According to non-SCC DFTB+LJ (tight binding), C$_{20}$H$_{14}$N$_{2}$ in P$\bar{1}$ (P = 2 GPa) has a computed smallest direct gap of 1.976 eV.

According to r²SCAN50, Al$_{8}$GaInAs$_{4}$P$_{6}$ in Pm ((001) biaxial strain, ε = -0.75%) has a computed smallest direct gap of 4.163 eV.

According to DFT-PBEsol, SrAg2GeS4 in Pmn21 (+3% biaxial strain in the (100) plane, other dimensions held) has a computed smallest direct gap of 1.326 eV.

According to DD-PBE0, HfTiO4 in I-4m2 has a computed smallest direct gap of 4.232 eV.

According to r²SCANh, ZnSnPb$_{2}$S$_{4}$ in Pm has a computed smallest direct gap of 2.557 eV and a median photon energy hν for optical transitions of 5.366 eV.

According to DFT (LDA), C7H5ClO2 in P21 has a computed smallest direct gap of 2.363 eV.

At the r²SCAN+D3(BJ) level, C$_{3}$S$_{8}$ in P$\bar{1}$ (P = 6 GPa) shows a computed smallest direct gap of 1.517 eV.

At the r²SCAN+D3(BJ) level, CIF3 in Cmc21 (+0.75% biaxial strain in the (010) plane) shows a computed smallest direct gap of 3.573 eV.

According to DFT-HSE06, HgAg$_{2}$GeSSe$_{3}$ in Cm has a computed smallest direct gap of 0.728 eV.

According to MN12-SX, HfPt2SSe5 in P3m1 has a computed smallest direct gap of 1.553 eV.

At the DD-RSH-CAM level, C3H6Cl6Si3 in P-1 (at 0.5 GPa) shows a computed smallest direct gap of 8.760 eV.

At the DSH level, RbAsCl$_{4}$ in C2 shows a computed smallest direct gap of 5.899 eV.

According to r²SCAN-L, SrMgTi2N4 in P4mm has a computed smallest direct gap of 1.022 eV.

At the DFT-HSE06 level, titanite-type CaGe$_{2}$O$_{5}$ in C2/c (shear strain of +3.6% between the [100] and [010] directions) shows a computed smallest direct gap of 4.649 eV, an E(ε) − E(0) of 2.824 meV per atom and a τ of 2.205 GPa.

According to DFT-HSE06, K2NiF4-type dicalcium germanate in I4/mmm has a computed smallest direct gap of 5.633 eV.

According to evGW@r²SCAN, sulvanite Cu3VS4 in P-43m has a computed smallest direct gap of 2.813 eV.

According to DFT-HSE06, MgHg4S5 in P3m1 (P3m1 order with 20% unlike pairs) has a computed smallest direct gap of 0.762 eV.

According to DFT-HSE06, orthorhombic lanthanum indium oxide has a computed smallest direct gap of 4.304 eV.

According to DFT-HSE06, Hg$_{5}$Cd$_{2}$S$_{7}$ in R3m has a computed smallest direct gap of 0.759 eV.

At the DD-RSH-CAM level, BaCaNH in P63mc shows a computed smallest direct gap of 3.075 eV.

At the AM05 level, SnCl2F in I4/mmm (on the lattice of PbCl2F) shows a computed smallest direct gap of 1.399 eV.

According to DFT-HSE06, Tl2PbZn2S4 in C2/m (on the lattice of Cs2PbZn2S4) has a computed smallest direct gap of 2.334 eV.

According to HSE06+D3, Al$_{2}$Ga$_{6}$Se$_{5}$S$_{3}$ in P3m1 ((0001) biaxial strain, ε = +3%) has a computed smallest direct gap of 1.691 eV, a hole eff. mass (directional harmonic avg.) of 0.626 m₀, an E(ε) − E(0) of 16.00 meV per atom and a mean in-plane stress (negative in compression) of 3.471 GPa.

According to HSE06+D3(BJ), 1T-titanium disulphide has a computed smallest direct gap of 1.102 eV.